phonons alone in PBEsol, at 300 K predicts that Cu4Zr3Si2 [No. 189] has a 300 K mean free path of conduction electrons of 4.9 nm.

DFT-r2SCAN predicts that Fe3Tb2Si5 [No. 128] (remark: 4f moments left out) has a maximum magnetic moment on an individual atom of 0.93 μ_B, a μ_0M of 0.00 T and a magnitude of the spin polarisation P at the Fermi energy of 0.00 %.

DFT-r2SCAN predicts that In7Cs2Sb [No. 115] has a magnetic moment per atom of 0.00 Bohr magnetons per atom.

DFT-r2SCAN gives V6Si5 [No. 72] a blueshift of the highest-frequency Raman-active mode under 1% linear compression of 21.7 cm⁻¹.

DD-RSH-CAM with spin-orbit coupling predicts that boron subarsenide (B6As) has a calculated excess of the smallest direct bandgap over the fundamental bandgap at the DD-RSH-CAM level of 0.21 eV.

r²SCAN with independent particles and r²SCANh's gap, at long wavelengths gives InGaSe3 [P61] (gap: own, wavelength: 589, thickness: 500) a long-wavelength refractive index (IPA) of 2.562 and a static birefringence Δn (IPA) of 0.032.

DFT-r2SCAN predicts that Ge3Te4 [No. 160] has a calculated E_gap of 0.00 eV.

the Boltzmann equation for a metal (r²SCAN, scaled by Ziman's formula, with PBEsol's spin-orbit correction) gives Sc4TlS3 [No. 194] an electrical resistivity due to phonon scattering at 77 K in the Ziman approximation, using r2SCAN with any correction for spin-orbit interaction of 10.14 μΩ cm.

DFT-r2SCAN predicts that orthorhombic copper(II) sulfide [No. 63] has a r2SCAN product λ⟨ω²⟩ of EPC constant and mean square phonon frequency of 118 meV² and a logarithmic average phonon frequency ω_log in r2SCAN of 8.7 meV.

Boltzmann equation in the hybrid HSE06 gives CuSmLaBaO5 [No. 65] (temperature: 300) an average phonon linewidth as a percentage of frequency at room temperature from a BTE calculation at the HSE06 level of 3.74 % and a proportion of lattice thermal conductivity due to interband phonon tunnelling at room temperature (Boltzmann transport, HSE06) of 21.08 %.

r²SCAN+rVV10 predicts that the Bi3CsSe5(101) surface [No. 62] has a surface energy σ of 0.37 J/m^2.

DFT-r2SCAN predicts that Hf2Ge [No. 140] has a middle principal plasma frequency normalised by the highest of 0.55, a solar-weighted absorptance of a planar surface of 48 %, a daylight transmittance at a film thickness of 10 nm of 29 %, a negative of the ratio of the real to the imaginary part of the permittivity at 633 nm of 0.00, a spectral reflectance at 633 nm of 47 % and a difference in reflectivity between polarization directions at a wavelength of 633 nm of 4 points.

r²SCAN, with independent particles predicts that Ga2Ni3Tm [No. 191] has a film k at 365 nm of 2.17 and a thin-film refractive index (n) at λ = 365 nm of 2.40.

DFT-r2SCAN gives the (041) surface of V5C2 [C2/m] a surface energy σ of 2.91 J/m^2.

Boltzmann equation in the hybrid HSE06 gives Ti4Sr3BaO12 [No. 107] a maximum-to-minimum directional phonon thermal conductivity ratio at room temperature from HSE06 of 1.59, a HSE06 lattice thermal conductivity along the least conductive direction at room temperature of 2.94 W/m·K, a mean phonon Γ/ω (HSE06, 300 K) of 6.1 % and a HSE06-BTE ⟨κ_l⟩ at room temperature of 4.10 W/m·K.

Meep, on r²SCAN with the gap of HSE06 predicts that Ag6InF12 [R-3] has a wire-grid PER at 193 nm of 4.6 dB and a TM transmittance of the wire-grid polarizer at 193 nm of 64 %.

DFT-r2SCAN predicts that the langasite-type BNGS(11-20) surface (remark: may be polar) has a surface energy σ of 1.34 J/m^2.

DFT-r2SCAN predicts that Ti2In2O7 [No. 12] has a volumetric mass density of 4.82 g/cm³, an energy relative to competing phases of 33 meV per atom and an E_coh of 5.70 eV/atom.

DFT-r2SCAN predicts that V4SrS8 [No. 160] has a magnetic moment per atom of 0.46 Bohr magnetons per atom.

DFT-r2SCAN predicts that lanthanum magnesium titanate [No. 14] has an ε_inf of 4.81, a lowest optical phonon frequency at Γ of 86 cm⁻¹, a highest phonon frequency at Γ with the non-analytical term correction of 712 cm⁻¹ and an average polar-mode frequency ⟨ω⟩ of 185 cm⁻¹.

r²SCAN+rVV10, harmonic gives Zn2MgTe3 [No. 9] a 1D u_rms(Te) at 298 K (r2SCAN+rVV10) of 0.1151 Å.

r²SCAN+rVV10 predicts that Bi2Pb2Te5 [No. 164] has an ω_p (E ∥ a) of 1.08 eV, a plasma energy along the b direction of 1.08 eV, an ω_p,c of 0.52 eV and a highest Drude plasma frequency along any direction of 1.08 eV.

Meep, on r²SCAN gives Ag17Cu23 [No. 1] a wire-grid PER at 248 nm of 15.6 dB and a TM transmittance of the wire-grid polarizer at 248 nm of 40 %.

DFT-r2SCAN gives AlV5C2 [No. 71] a magnetic moment per atom of 0.00 Bohr magnetons per atom.